Fe1 Ir2 Mg1 [Fm-3m] | DFT-r2SCAN | enthalpy of formation: -0.29 eV atom⁻¹
Al1 In1 Sr2 [Amm2] | DFT-r2SCAN | enthalpy of formation: -0.38 eV atom⁻¹
Pd5GaTe [P4/mmm] | DFT-r2SCAN | enthalpy of formation: -0.42 eV atom⁻¹
VMnRuPt [Pmmm] | DFT-r2SCAN | enthalpy of formation: -0.41 eV atom⁻¹
In3 Ir2 Mg3 [P-62m] | DFT-r2SCAN | enthalpy of formation: -0.27 eV atom⁻¹
C2H4AgN5O5 [Cc] | r2SCAN+rVV10 | enthalpy of formation: -0.37 eV atom⁻¹
WFe5 [P4/mmm] | DFT-r2SCAN | enthalpy of formation: 0.07 eV atom⁻¹
Pd3 Rh1 Zn4 [Pmmm] | DFT-r2SCAN | enthalpy of formation: -0.59 eV atom⁻¹
Al3 Pd2 Sm1 [P6/mmm] | DFT-r2SCAN | enthalpy of formation: -0.90 eV atom⁻¹
Br5 I1 La2 [Pm] | r2SCAN+rVV10 | enthalpy of formation: -2.20 eV atom⁻¹
C13H14O7 [C2/c] | r2SCAN+rVV10 | enthalpy of formation: -0.49 eV atom⁻¹
Ge4 Ni3 Pt1 [Pm] | DFT-r2SCAN | enthalpy of formation: -0.31 eV atom⁻¹
Bi1 C1 Mg1 Y2 [P4/mmm] | DFT-r2SCAN | enthalpy of formation: -0.60 eV atom⁻¹
Ca2 Ir4 Si3 Ti1 [P-4m2] | DFT-r2SCAN | enthalpy of formation: -0.98 eV atom⁻¹
LiRaB3S6 [Cc] | DFT-r2SCAN | enthalpy of formation: -1.05 eV atom⁻¹
Ga2 Pt5 Y1 [Immm] | DFT-r2SCAN | enthalpy of formation: -0.82 eV atom⁻¹
Ge4 La1 Rh2 Y1 [Immm] | DFT-r2SCAN | enthalpy of formation: -0.93 eV atom⁻¹
C6H8Cl2N4O8 [P21/c] | r2SCAN+rVV10 | enthalpy of formation: -0.13 eV atom⁻¹
ScNiRhAu [Pmmm] | DFT-r2SCAN | enthalpy of formation: -0.60 eV atom⁻¹
Pd3Zn2 [P4/mmm] | DFT-r2SCAN | enthalpy of formation: -0.50 eV atom⁻¹
MnIrGa [P-62m] | DFT-r2SCAN | enthalpy of formation: -0.51 eV atom⁻¹
Hf1 N6 Y3 Zr2 [C2/m] | DFT-r2SCAN | enthalpy of formation: -1.98 eV atom⁻¹
Hf2Pt3Zn [P4mm] | DFT-r2SCAN | enthalpy of formation: -1.05 eV atom⁻¹
Fe2 Gd1 Mg1 O6 [P1] | r2SCAN+U | enthalpy of formation: -2.36 eV atom⁻¹